First-principles data

| Formula | Symmetry | Case | Theory | Remark | Mean electron mass [m_e] |
|---|---|---|---|---|---|
| Cu₃NbSe₃S | R3m, rhombohedral | - | PBE | - | 1.14 |
| LiZnPO₄ (lithium zinc orthophosphate) | I4̄, tetragonal | - | LDA+U | - | 0.53 |
| ZrPtS₂Se₂ | - | ultrathin sheet, +1.5% uniaxial strain along the shortest lattice vector | MS2 | - | 0.41 |
| GeSi₃O₈ | P4̄, tetragonal | +3% [100] uniaxial strain, lateral dimensions fixed | GLLB-SC | - | 0.69 |
| MgZnSe₂ | Cm, monoclinic | under uniaxial strain of -1.2% in the [001] direction | PBEsol | - | 0.14 |
| TiSiO4 | P-6m2 | - | r2SCAN | doubtful | 6.84 |
| LaScO₃ (lanthanum scandium oxide) | P2₁/m, monoclinic | - | RPBE | - | 0.82 |
| Al₃P₂As | Cm, monoclinic | using the Ga₃P₂As cell parameters | PBEsol | doubtful | 0.31 |